Sc3Be2Si4 [C2/m, #12] was studied in anisotropic Eliashberg theory in r²SCAN, where its superconducting transition temperature from anisotropic Eliashberg theory in r2SCAN, including any correction for spin-orbit coupling equals 0.0 K.
Within anisotropic Eliashberg theory in r²SCAN, Ti2NbC [C2/m, #12] is found to have a superconducting transition temperature from anisotropic Eliashberg theory in r2SCAN, including any correction for spin-orbit coupling of 4.6 K.
Within anisotropic Eliashberg theory in r²SCAN, LaAg10Al2 [Fmmm, #69] is found to have a superconducting transition temperature from anisotropic Eliashberg theory in r2SCAN, including any correction for spin-orbit coupling of 0.0 K.
Sc2ZrCo [Pnma, #62] was studied in anisotropic Eliashberg theory in r²SCAN, where its superconducting transition temperature from anisotropic Eliashberg theory in r2SCAN, including any correction for spin-orbit coupling equals 5.0 K.
Within anisotropic Eliashberg theory in r²SCAN, Sc5Si3 [P6_3/mcm, #193] is found to have a superconducting transition temperature from anisotropic Eliashberg theory in r2SCAN, including any correction for spin-orbit coupling of 0.0 K.
V2InC [P63/mmc] was studied in anisotropic Eliashberg theory in r²SCAN, where its superconducting transition temperature from anisotropic Eliashberg theory in r2SCAN, including any correction for spin-orbit coupling equals 0.1 K.
MgZr3Zn4 [I4/mmm, #139] was studied in anisotropic Eliashberg theory in r²SCAN, where its superconducting transition temperature from anisotropic Eliashberg theory in r2SCAN, including any correction for spin-orbit coupling equals 0.0 K.
Ti4Al2ON [P-3m1, #164] was studied in anisotropic Eliashberg theory in r²SCAN, where its superconducting transition temperature from anisotropic Eliashberg theory in r2SCAN, including any correction for spin-orbit coupling equals 2.2 K.
Sr8PdN4 [R-3m, #166] was studied in anisotropic Eliashberg theory in r²SCAN, where its superconducting transition temperature from anisotropic Eliashberg theory in r2SCAN, including any correction for spin-orbit coupling equals 0.0 K.
Within anisotropic Eliashberg theory in r²SCAN, Ti2GeH [I4/mcm, #140] is found to have a superconducting transition temperature from anisotropic Eliashberg theory in r2SCAN, including any correction for spin-orbit coupling of 0.0 K.
Within anisotropic Eliashberg theory in r²SCAN, Sc4Pd2In5 [P2/m, #10] is found to have a superconducting transition temperature from anisotropic Eliashberg theory in r2SCAN, including any correction for spin-orbit coupling of 1.7 K.
Within anisotropic Eliashberg theory in r²SCAN, ScS [P63/mmc] is found to have a superconducting transition temperature from anisotropic Eliashberg theory in r2SCAN, including any correction for spin-orbit coupling of 0.0 K.
Within anisotropic Eliashberg theory in r²SCAN, Zr4Rh7Si6 [Im-3m, #229] is found to have a superconducting transition temperature from anisotropic Eliashberg theory in r2SCAN, including any correction for spin-orbit coupling of 0.2 K.
Within anisotropic Eliashberg theory in r²SCAN, BaSr2Ag4 [Immm, #71] is found to have a superconducting transition temperature from anisotropic Eliashberg theory in r2SCAN, including any correction for spin-orbit coupling of 0.0 K.
DyRu2Si2 [I4/mmm] was studied in anisotropic Eliashberg theory in r²SCAN, where its superconducting transition temperature from anisotropic Eliashberg theory in r2SCAN, including any correction for spin-orbit coupling equals 0.0 K.
Within anisotropic Eliashberg theory in r²SCAN, Nb2S [P4/nmm, #129] is found to have a superconducting transition temperature from anisotropic Eliashberg theory in r2SCAN, including any correction for spin-orbit coupling of 11.0 K.
Within anisotropic Eliashberg theory in r²SCAN, Y3Se4 [Cmmm, #65] is found to have a superconducting transition temperature from anisotropic Eliashberg theory in r2SCAN, including any correction for spin-orbit coupling of 0.1 K.
Within anisotropic Eliashberg theory in r²SCAN, ZrZn2In [P4/mmm, #123] is found to have a superconducting transition temperature from anisotropic Eliashberg theory in r2SCAN, including any correction for spin-orbit coupling of 0.0 K.
Y3NiAl3Ge2 [P-62m, #189] was studied in anisotropic Eliashberg theory in r²SCAN, where its superconducting transition temperature from anisotropic Eliashberg theory in r2SCAN, including any correction for spin-orbit coupling equals 0.5 K.
Within anisotropic Eliashberg theory in r²SCAN, ZnSc2O2 [I4/mmm, #139] is found to have a superconducting transition temperature from anisotropic Eliashberg theory in r2SCAN, including any correction for spin-orbit coupling of 0.0 K.
Within anisotropic Eliashberg theory in r²SCAN, MgPd2 [Pnma] is found to have a superconducting transition temperature from anisotropic Eliashberg theory in r2SCAN, including any correction for spin-orbit coupling of 0.0 K.
Within anisotropic Eliashberg theory in r²SCAN, ordered Sc2Mg0.5Zn2.5 [P4/mmm, #123] (spin-orbit: if heavy) is found to have a superconducting transition temperature from anisotropic Eliashberg theory in r2SCAN, including any correction for spin-orbit coupling of 0.0 K.
ScCo2Si2 [I4/mmm] was studied in anisotropic Eliashberg theory in r²SCAN, where its superconducting transition temperature from anisotropic Eliashberg theory in r2SCAN, including any correction for spin-orbit coupling equals 0.0 K.
Within anisotropic Eliashberg theory in r²SCAN, La2Zn3Al6 [P-62m, #189] is found to have a superconducting transition temperature from anisotropic Eliashberg theory in r2SCAN, including any correction for spin-orbit coupling of 0.0 K.